First-principles data

ωB97X-D3(BJ) run on transition state for protolytic elimination of HI from TaI5 + HN(CH3)2 to form Ta(N(CH3)2)I4 in the gas phase, singlet pathway, elementary step 2 of 2 finished: magnitude of the imaginary frequency = 690 cm-1, total Hirshfeld charge on the first reactant's atoms = -0.05 e
r²SCAN+rVV10 run on GaF3(01-12) at its fivefold site, reaction Ga(tfac)* + 2 F* → Ga vacancy + GaF2(tfac)(g) (tfac = trifluoroacetylacetonate) at a top Ga atom (originally bonded to 5 F), 2.01 nm² cell (remark: not checked against measurements) finished: desorption energy of the etch product = 5.06 eV
r2SCAN run on Cu (Fm-3m), cleavage through a sheet of interstitial H in the (111) plane, 2.01 H per nm² or 1 per 9 primitive cells of the plane, neutral cell, cut between atomic planes 2.06 Å apart, with H on the relaxed surface after cleaving finished: work function (of the face with H) = 4.84 eV
r2SCAN run on a-In–Ga–Zn–O with cation ratio In:Ga:Zn = 5:1:6, O atom (bonded to 3 In and 1 Zn; 3.08 Å from the defect) at an O vacancy with one H 3.3 Å away (charge -1; as H on metal; the missing O was bonded to 2 In and 2 Zn; the metals nearest to the vacant site are In at 1.6 Å, Zn at 1.8 Å, Zn at 2.0 Å, Zn at 2.3 Å and Zn at 3.6 Å) (remark: not checked against measurements; a learned potential made the glass; it may ionize in a larger cell; metals trap two of the electrons, and in HSE06 such forms are almost never as stable as charge +1; without the cell's charged background, about 0.2 eV higher per unit of positive charge; with the core hole its sign may differ) finished: initial-state O 1s binding-energy shift (relative to its element's mean in the defect-free film) = -0.36 eV, initial-state O 1s binding-energy shift (relative to the same atom without the defect) = 0.09 eV